V4FeW3 (Im-3m) | GGA-PBEsol | formation energy -0.09 eV/atom
SnRuGe (F-43m, cubic) | RPA@r2SCAN | formation energy 0.06 eV/atom
CuInSTe (I212121, orthorhombic) | PBEsol+D3 (remark: doubtful: it includes the strain energy of another functional's geometry) | formation energy -0.35 eV/atom
ZnIn2HfO6 (R3, rhombohedral) | MACE-MPA-0 (machine-learned potential) | formation energy -2.21 eV/atom